Simulation summary

Q: What does HSE06 hybrid DFT give for the Li_Cd defect in MgCd2Te3 (Cc) (on the 4a site, fractional coordinates 0.0, 0.42, 0.0) (remark: further charges may be stable)?
A: The (+/−) transition level above the valence band is 0.15 eV and the (+/−) transition level below the conduction band is 2.00 eV.

Q: What does r2SCAN meta-GGA give for a (110) slab of Ca3Ga2Si3O12 garnet (terminated by a half layer of Ga2O2 over O, 2 O, CaSi, 2 O, CaSi, 2 O, CaSi, 2 O, O, Ga2O2 and O)?
A: The E_surf is 1.67 J m⁻².